Within PBEsol ΔSCF on r2SCAN+rVV10 geometries, a surface Mo atom (bonded to O and 10 Mo, and to Br of the adsorbate; 1.1 Å below the adsorbate-free surface's top heavy atom) beside reacted HBr (split into Br (on Mo) and H (on Mo)) on (110) surface of molybdenum with a 2×1 superstructure of oxygen in threefold hollows at half-monolayer coverage (adsorbed at a surface density of 0.89 × 10¹⁴ per cm²) (remark: other products may be lower) is found to have a core-level Mo 3d5/2 binding energy (from the Fermi level, calibrated to one measured line) of 228.05 eV and a core-level Mo 3d5/2 binding-energy shift (relative to the substrate's own line) of 0.16 eV.